formula & space group & system & theory & remark & surface energy σ [J/m2] \\
\hline
SrIn2I4 & C2/m & (110) surface, 13.3 Å film & SevenNet-0 (machine-learned potential) & - & 0.11 \\
Sc4Ir2Pt & R-3m & (10-11) surface, 3.8 Å film & PET-MAD-S 1.6 (machine-learned potential) & - & 1.59 \\
BaGaGeH(11-20) slab & P3m1 & d_slab = 6.5 Å & DFT (PBEsol) & - & 0.80 \\
Zr-Ni-Cu-Ga compound Zr2Ni3CuGa2 & P3m1 & (11-20) slab, d_slab = 6.1 Å & DFT (r2SCAN) & - & 2.04 \\
Cd3Se2Te & Imm2 & (100) surface, 13.2 Å film & r2SCAN+SOC & doubtful: it includes the strain energy of another functional's geometry & 0.31 \\
Co-Au-Sn compound CoAuSn4 & P4/mmm & (101) slab, d_slab = 14.8 Å & DFT (PBEsol) & - & 0.60 \\
tungsten molybdenum chromium nitride (W2MoCrN4) & P-6m2 & (11-20) slab, d_slab = 5.6 Å & DFT (r2SCAN) & - & 2.29 \\
Mg-Hf-Ni-Bi compound MgHfNi2Bi2 & I-42d & (110) slab, d_slab = 8.7 Å & optB88-vdW & doubtful: it includes the strain energy of another functional's geometry & 1.26 \\